Simulation summary

Compound & Space group & Case & experimental value & Theory & Remark & Result \\
\hline
As2 Ni1 Y2 & #194 & - & - & DFT-r2SCAN & - & V/N 20.6 A^3/atom \\
Cs1 Fe1 O4 Ti1 & #51 & - & - & DFT-r2SCAN & - & enthalpy of formation -2.42 eV/atom \\
Ba3 P14 & #2 & - & - & DFT-HSE06 & - & computed minimum direct band gap 2.15 eV \\
Cu1 Mn2 P1 Se1 & #187 & - & - & DFT-r2SCAN & - & D_calc 5.65 g/cc; cohesive energy per atom 3.75 eV/atom; DOS(EF) 0.047 per eV per atom \\
Hf1 Si1 Te4 & #36 & - & - & r2SCAN+rVV10 & - & net magnetic moment μ 0.00 μ_B/atom \\
Li2 S3 Zr1 & #15 & - & - & DFT-HSE06 & - & computed minimum direct band gap 2.05 eV \\
Co1 Ta3 & #62 & - & - & DFT-PBE & - & net magnetic moment μ 0.00 μ_B/atom \\
In1 Rb2 S4 Tl1 & #21 & - & - & r2SCAN+rVV10 & - & V/N 27.5 A^3/atom \\
Mn1 O2 & #87 & transition: Néel & Néel temperature 24.5 K (α, bulk) & r2SCAN fit to orders, Monte Carlo & - & T_N (fit to magnetic configurations) 94 K \\
ZnF2 & P42/nmc & - & ZnF2 (tetragonal, P42/mnm): density 4.84 g/cm³ & rev-vdW-DF2 & - & D_calc 4.96 g/cc; signed distance to the hull of all other phases (positive above) 58 meV per atom \\
Ruddlesden–Popper Sr3Ti2O7 & #139 & - & - & DFT-r2SCAN & - & B0 154 GPa \\
Mo1 N2 Zn1 & #160 & - & - & DFT-r2SCAN & - & V/N 10.5 A^3/atom \\
Ni9 O10 & #12 & - & - & r2SCAN+U & - & min(E_non-FM) − EFM -64 meV per magnetic atom \\
TlMoBr2Cl4 & C2 & - & - & r2SCAN+U+rVV10 & - & computed band gap Eg 1.79 eV \\
Ba3 O6 Tm2 & #167 & - & - & DFT-HSE06 & 4f moments left out & net magnetic moment μ 0.00 μ_B/atom \\
PdRhSe2Br2 & C2/m & - & - & r2SCAN+rVV10 & - & enthalpy of formation -0.48 eV/atom \\
S8 Te3 Tl4 & #155 & - & - & DFT-PBE & - & net magnetic moment μ 0.00 μ_B/atom \\
ZrBH & Cmcm & - & - & DFT-PBE & - & enthalpy of formation -0.75 eV/atom \\
Cl4 Mn1 Zn1 & #43 & - & - & r2SCAN+U+rVV10 & - & max. AM spin splitting 0.43 eV; average altermagnetic spin splitting 0.067 eV; energy by which the lowest altermagnetic ordering is favored over its best non-AM competitor 2.5 meV per magnetic atom \\
RbInSiSe4 & I-4 & - & - & DFT-r2SCAN & - & enthalpy of formation -0.85 eV/atom \\
Ag3 Cs2 F12 Zr1 & #166 & - & - & DFT-r2SCAN & - & enthalpy of formation -2.47 eV/atom \\
O12 P2 V5 & #2 & - & - & DFT-r2SCAN & - & V/N 10.2 A^3/atom \\
Ge1 O4 Zr1 & #88 & - & - & DFT-PBE & - & net magnetic moment μ 0.00 μ_B/atom \\
Hf9 Re5 & #194 & - & - & DFT-r2SCAN & - & V/N 19.5 A^3/atom \\